formula & symmetry & system & method & remark & result \\
\hline
antimonselite (Sb$_{2}$Se$_{3}$) & - & phosphorus interstitial defect & r2SCAN+rVV10 with HSE06 band edges & a lower state may be missing & (1−/3+) level relative to the valence band maximum 0.71 eV; (1−/3+) level's depth below the conduction band minimum 0.70 eV \\
zinc-blende InP & F-43m & B on In's site next to interstitial H, charge +1, C3v symmetry, local vibrational mode: the highest of 10, mainly a stretch of P-H & r²SCAN & - & kinetic energy distribution (KED) fraction for the H atom in the defect 0.97; kinetic energy fraction of the mode localized on a P neighbor at 1.42 Å from the defect H 0.03; tilt of the defect H atom's oscillation direction away from ⟨111⟩ 0 ° \\
cubic Y$_{2}$O$_{3}$ & - & native oxygen interstitial complexed with a silicon atom occupying an yttrium lattice site, charge -1, C1 symmetry, local vibrational mode: the 5th highest of 5 found about its light atoms & r²SCAN & may lie within the host's longitudinal optical band & kinetic energy distribution (KED) fraction for the O atom in the defect 0.19; fraction of the mode's kinetic energy on one O atom 2.57 Å from the defect O atom 0.16; fraction of the mode's kinetic energy on one O atom 2.56 Å from the defect O atom 0.14; mode KE fraction on one nearby O 0.06; fraction of the mode's kinetic energy on one O atom 2.62 Å from the defect O atom 0.05; fraction of the mode's kinetic energy on one O atom 1.65 Å from the defect Si atom 0.03 \\
OH-terminated anatase TiO$_{2}$(001) (4.7 terminal OH nm⁻²) & - & O atom (in HO2; bonded to H and O, and to Ti of the surface; donating an H bond to O) of the adsorbed product of the step OH* + H2O2 → OOH* + H2O, adsorbate coverage of 0.78 per nm² & r2SCAN ΔSCF on r2SCAN+rVV10 geometries & not checked against measurements; the real surface's full reconstruction is left out; the product may have lower forms; less sure, as electrons probably drifted into a level that the hole pulls down & O 1s core-level shift with respect to O bound to H and another O in gaseous H$_{2}$O$_{2}$ -1.68 eV; screening part of the O 1s BE shift vs. the O with H and O neighbors in gaseous H$_{2}$O$_{2}$ -3.09 eV \\
sapphire (Al$_{2}$O$_{3}$) & - & magnesium atom occupying an aluminum lattice site complexed with a gallium atom occupying an aluminum lattice site, charge 0, spin 1/2, about C1 symmetry, nucleus: Al with 6 O at 1.83 to 2.00 Å, 1.95 Å from the atom with the most spin & DD-PBE0 on HSE06 geometries & the isotropic part lacks core polarization & isotropic hyperfine parameter a for ²⁷Al -13.9 MHz; ²⁷Al anisotropic hyperfine constant b (A∥ = a + 2b) 0.97 MHz \\
intermediate of the gas-phase ligand exchange Si(OCH3)4 + SiH3N(CH3)2 → Si(N(CH3)2)(OCH3)3 + SiH3OCH3 & - & singlet, with both the reactant and the product bonds & PW6B95-D3(BJ)//ωB97X-D3(BJ) & not checked against measurements & H(298 K) − ΣH(free reactants, 298 K) 26.6 kJ mol⁻¹ \\
Zn-substituted rocksalt CaO (1 Zn_Ca per 16-f.u. cell) & - & stress-free, space group Im-3m, pseudocubic axes a ≤ b ≤ c, single domain at 0 K and fixed strain & LDA & the same calculation in r2SCAN+rVV10 missed its lab check; functionals give different space groups & mean static dielectric constant ε$_{0}$ 37.6; total (electronic + ionic) dielectric constant along a 37.6; b-axis static dielectric constant 37.6; static dielectric constant along c 37.6 \\
direct dissociation of CN* to adsorbed C and adsorbed N over Ir(100) & - & - & harmonic transition-state theory on r2SCAN+rVV10//rev-vdW-DF2 & the same calculation in rev-vdW-DF2 missed its lab check on barriers & log10(k$_{f}$/s⁻¹) at 200 °C -4.0; log10(k$_{f}$/s⁻¹) at 300 °C -1.0; log10(k$_{f}$/s⁻¹) at 400 °C 1.1; log10 of the reverse rate constant in s⁻¹ at 300 °C, per site at unit coverages -2.4 \\
amorphous gallium zinc oxide with an atomic Ga:Zn ratio of 1:1 & - & Ga atom (bonded to 4 O; to 5 O without the defect; 2.33 Å from the defect) at interstitial H (charge +1; as a hydroxyl; nearest metals Ga at 2.3 Å, Ga at 2.3 Å, Zn at 2.4 Å, Ga at 2.7 Å and Zn at 3.0 Å) & LAK on r2SCAN geometries & such values missed their lab check; a learned potential made the glass; includes a lasting rearrangement of the glass & ⁷¹Ga quadrupolar coupling constant C_Q 25.4 MHz \\
CoCl$_{2}$ (10$\bar{1}$4) & - & reaction Co* + 2 Cl* + 2 H2O(g) → Co vacancy + Co(OH)2(g) + 2 HCl(g) at a top Co atom (originally bonded to 5 Cl), in-plane supercell area: 1.49 nm2 & rev-vdW-DF2//r2SCAN+rVV10 & r2SCAN+rVV10 missed its lab check on which materials etch & overall energy of reaction per atom etched 3.63 eV \\
the gas-phase dissociative ionization e⁻ + ScH(NMe2)2 → Sc(NMe2)2 + H⁺ + 2 e⁻ & - & - & ωB97M-V//ωB97X-D3(BJ) & not checked against measurements & reaction threshold energy from thermochemistry at 0 K 16.74 eV \\
GaAlAs2 (P-4m2) with Be on 3.12% of the Al sites (3.4×10²⁰ cm⁻³) & - & ordered alloy, periodic array of neutral dopants, at the undoped r2SCAN lattice, no spin-orbit coupling & TASK on r2SCAN geometries & not checked against measurements & depth of the Fermi level below the VBM (pristine host, same hole density, compensating jellium) 0.126 eV \\